Computed values

With r2SCAN, we obtain for PbTeO3 in P21/c a density of 6.94 g/cm³, a ΔE vs. competing phases of 35 meV per atom and a cohesive energy Ec of 3.90 eV per atom. Experiment gives PbTeO3 (tetragonal) a density of 7.531 g/cm³ (calculated from X-ray cell).
With PBEsol, we obtain for ZrTi2 in P6/mmm a net spin moment of 0.00 μ_B/atom.
With r2SCAN, we obtain for ZnGa2TiN4 in P3m1 a density of 5.83 g/cm³, a ΔE vs. competing phases of 44 meV per atom and a cohesive energy Ec of 4.69 eV per atom.
With an independent-particle absorption spectrum (r2SCAN+rVV10, shifted to HSE06's gap), we obtain for KSbBr4 in C2/c a Δn at 589 nm of 0.117, a RI at 589 nm of 2.21 and a calculated energy of the absorption threshold above the fundamental gap of 0.00 eV.
Calculations on ilmenite NaBiO3 with r2SCAN yield an ε∞ of 4.01, a wavenumber of the softest optical phonon of 99 cm-1, a max. Gamma-point phonon frequency (incl. LO/TO splitting) of 581 cm-1 and a Na vibrational wavenumber (in phase with its own images) of 191 cm-1.
With r2SCAN+rVV10, we obtain for Si2P4O3F2 in P-1 a net spin moment of 0.00 μ_B/atom.
With r2SCAN, we obtain for Ta2NbN3S3 in P-1 a maximum eigenvalue of the hole effective-mass tensor of 3.52 m₀, an energy separation between the highest and second-highest valence bands at the VBM k-point of 0.48 eV, a minimum CB to CB+1 separation ΔE_min around the CBM of 0.02 eV, a smallest energy separation to the next band among states near the valence band maximum of 0.39 eV, a magnitude of the exchange splitting of the conduction band edge of 0.00 eV and a magnitude of the exchange splitting of the valence band edge of 0.00 eV.
With HSE06+D3, we obtain for HgHCO2 in C2/m a calculated direct gap Eg^dir of 4.45 eV, a density of 5.32 g/cm³ and a ΔE vs. competing phases of 265 meV per atom.
Calculations on CaCuPH in P-6m2 with r2SCAN yield a density of 4.11 g/cm³, a cohesive energy Ec of 3.56 eV per atom and an electronic density of states at the Fermi level N(EF) of 0.307 per eV per atom.
With r2SCAN, we obtain for La3PdPt2Sn3 in P-62m a ΔE vs. competing phases of -9 meV per atom and an electronic density of states at the Fermi level N(EF) of 0.34 per eV per atom.
Calculations on KTaF6 in P42/mcm with r2SCAN, of the electrons alone, at long wavelengths yield a refractive index (RI) of 1.414 and a birefringence of 0.006.
With r2SCAN, we obtain for KNbO3 in Amm2 a density of 4.59 g/cm³, a ΔE vs. competing phases of -65 meV per atom and a cohesive energy Ec of 5.94 eV per atom. When it is measured, the density is 4.617 g/cm³ (orthorhombic).